First-principles data

Rb2TlLu2F9 [P-3m1] by HSE -> average volume per atom 17.7 A^3/atom
Fe3MnF12 [C2/c] by r2SCAN+U -> average volume per atom 12.6 A^3/atom